{"compound": "CH3NH2* → CH2NH2* + H* on the Al-terminated RuAl(100) surface", "method": "harmonic transition-state theory on RPBE//rev-vdW-DF2", "log10 of the reverse rate coefficient in s⁻¹ per surface site at 300 °C, for unit coverages of the reacting species": -0.5, "log10 of the reactive sticking coefficient at 300 °C": -12.4}
{"compound": "CH* dissociation to C* and H* on the Co/Si termination of CoSi(100)", "method": "harmonic transition-state theory on optB88-vdW//rev-vdW-DF2", "remark": "the same calculation in rev-vdW-DF2 missed its lab check on barriers; the surface itself rearranges", "log10 of the reverse rate coefficient in s⁻¹ per surface site at 300 °C, for unit coverages of the reacting species": 6.7}
{"compound": "*Al(CH3)2Cl + *TaCl5 → *Al(CH3)2Cl2 + *TaCl4 on Al-terminated Al3Ta(110)", "method": "harmonic transition-state theory on optB88-vdW//rev-vdW-DF2", "remark": "the same calculation in rev-vdW-DF2 missed its lab check on barriers; the program warned about an electronic state; further bonds break past the saddle", "log10 of the reverse rate coefficient in s⁻¹ per surface site at 300 °C, for unit coverages of the reacting species": 0.1}
{"compound": "*HCN → *CN + *H on t-MoSi2(112) (tetragonal phase, Si-terminated)", "method": "harmonic transition-state theory on RPBE//rev-vdW-DF2", "log10 of the reverse rate coefficient in s⁻¹ per surface site at 300 °C, for unit coverages of the reacting species": -1.5, "log10 of the reactive sticking coefficient at 300 °C": -6.3}
{"compound": "elementary step Mo(NH2)Br3* → Mo(NH2)Br2* + Br* on β-Mo2N(001) (Mo/N termination)", "method": "harmonic transition-state theory on r²SCAN+rVV10//rev-vdW-DF2", "remark": "the same calculation in rev-vdW-DF2 missed its lab check on barriers", "log10 of the reverse rate coefficient in s⁻¹ per surface site at 300 °C, for unit coverages of the reacting species": 8.0}
{"compound": "the reaction AlFI3* → AlFI2* + I* on Al/Ir-terminated IrAl(110)", "method": "harmonic transition-state theory on optB88-vdW//rev-vdW-DF2", "remark": "the same calculation in rev-vdW-DF2 missed its lab check on barriers; the saddle has no imaginary mode on a rigid slab; the barrier may be too low, as DFT didn't follow the whole path", "log10 of the reverse rate coefficient in s⁻¹ per surface site at 300 °C, for unit coverages of the reacting species": 7.4}
{"compound": "RhH(PF3)3(a) → Rh(PF3)3(a) + H(a) on the Rh(111) facet", "method": "harmonic transition-state theory on r²SCAN+rVV10//rev-vdW-DF2", "remark": "the same calculation in rev-vdW-DF2 missed its lab check on barriers; a bond is so stretched that an adsorbate may be little more than its pieces; the slab's lower magnetic state isn't used", "log10 of the reverse rate coefficient in s⁻¹ per surface site at 300 °C, for unit coverages of the reacting species": 8.6}
{"compound": "reaction O2* → 2 O* on Ru(0001) precovered with 1.3 chd per nm²", "system": "1.59 nm² cell, chd: 1,3-cyclohexadiene", "method": "harmonic transition-state theory on RPBE//rev-vdW-DF2", "remark": "the search may have missed a lower arrangement of the layer; the saddle is mainly another motion than the bond's breaking", "log10 of the reverse rate coefficient in s⁻¹ per surface site at 300 °C, for unit coverages of the reacting species": -18.1}
{"compound": "SiCl3F* → SiCl3* + F* on the Si-terminated CoSi2(111) surface", "method": "harmonic transition-state theory on RPBE//rev-vdW-DF2", "log10 of the reverse rate coefficient in s⁻¹ per surface site at 300 °C, for unit coverages of the reacting species": -2.0, "log10 of the reactive sticking coefficient at 300 °C": -19.2}
{"compound": "O2* dissociation to 2 O* on Ir(111) pre-covered with 9.7 O atoms/nm²", "system": "cell cross-section 1.03 nm^2", "method": "harmonic transition-state theory on rev-vdW-DF2", "remark": "this method missed its lab check on clean surfaces' barriers; the barrier may be too high, as the path starts above the reactants' lowest state; the layer rearranges into a higher form than its reference, and a lower one may exist; the search may have missed a lower arrangement of the layer", "log10 of the reverse rate coefficient in s⁻¹ per surface site at 300 °C, for unit coverages of the reacting species": 0.6}
{"compound": "surface step CHCHCHCHC(ads) → CHCHCHC(ads) + CH(ads) on CsCl-structured RuSi(110) with mixed Ru/Si termination", "method": "harmonic transition-state theory on r²SCAN+rVV10//rev-vdW-DF2", "remark": "the same calculation in rev-vdW-DF2 missed its lab check on barriers; a lower minimum than the products' lies just after the saddle", "log10 of the reverse rate coefficient in s⁻¹ per surface site at 300 °C, for unit coverages of the reacting species": 8.3}
{"compound": "the reaction SiF* + H* → HF* + Si* on Si-terminated C54-TiSi2(111)", "method": "harmonic transition-state theory on r²SCAN+rVV10//rev-vdW-DF2", "remark": "the same calculation in rev-vdW-DF2 missed its lab check on barriers; the surface itself rearranges; a lower path, on which other bonds change too, may exist", "log10 of the reverse rate coefficient in s⁻¹ per surface site at 300 °C, for unit coverages of the reacting species": 7.4}
{"compound": "decomposition of adsorbed Al(Me-amd)I to adsorbed AlI and adsorbed Me-amd on RhAl(110) terminated by both Al and Rh", "system": "Me-amd: N,N'-dimethylacetamidinate", "method": "harmonic transition-state theory on RPBE//rev-vdW-DF2", "remark": "DFT didn't follow the whole path", "log10 of the reverse rate coefficient in s⁻¹ per surface site at 300 °C, for unit coverages of the reacting species": 9.6}
{"compound": "MoO2I(a) → MoO2(a) + I(a) on the Mo(110) facet", "method": "harmonic transition-state theory on optB88-vdW//rev-vdW-DF2", "remark": "the same calculation in rev-vdW-DF2 missed its lab check on barriers", "log10 of the reverse rate coefficient in s⁻¹ per surface site at 300 °C, for unit coverages of the reacting species": 10.0}
{"compound": "*NbI5 + *SiCl3 → *NbI4 + *SiCl3I on Si-terminated NbSi2(10-12)", "method": "harmonic transition-state theory on RPBE//rev-vdW-DF2", "remark": "the surface itself rearranges; further bonds break past the saddle", "log10 of the reverse rate coefficient in s⁻¹ per surface site at 300 °C, for unit coverages of the reacting species": 3.2}
{"compound": "elementary step SiICH2CHCH2* → CH2CHCH2* + SiI* on Si-terminated IrSi(011) (b < a < c setting)", "method": "harmonic transition-state theory on r²SCAN+rVV10//rev-vdW-DF2", "remark": "the same calculation in rev-vdW-DF2 missed its lab check on barriers; an adsorbate has partly split", "log10 of the reverse rate coefficient in s⁻¹ per surface site at 300 °C, for unit coverages of the reacting species": 5.4}